DFT results

crystal & symmetry & functional & center-to-center distance between adjacent layers in the bulk [Å] & closest atomic contact between neighboring layers [Å] \\
\hline
PtCoTe$_4$ & P2/m & r²SCAN+rVV10 & 5.35 & 3.44 \\
C6H6CuN8O4 & P21/c & r²SCAN+rVV10 & 3.58 & 1.91 \\
MnAg$_2$P$_2$S$_6$ & C2/c & r²SCAN+rVV10 & 6.56 & 3.33 \\
C$_{17}$H$_{14}$CuN$_5$S & P-1 & r²SCAN+rVV10 & 3.91 & 2.25 \\
HfSbTe$_4$ & C2/m & r²SCAN+rVV10 & 6.55 & 3.72 \\
C$_{12}$H$_{10}$CdCl$_2$N$_2$O$_6$ & P2$_1$/c & r²SCAN+rVV10 & 5.35 & 1.74 \\
InFeO$_2$Cl$_2$ & Pmm2 & r²SCAN+U+rVV10 & 8.00 & 3.65 \\
V$_3$ICl$_7$ & P3m1 & r²SCAN+U+rVV10 & 6.10 & 3.63 \\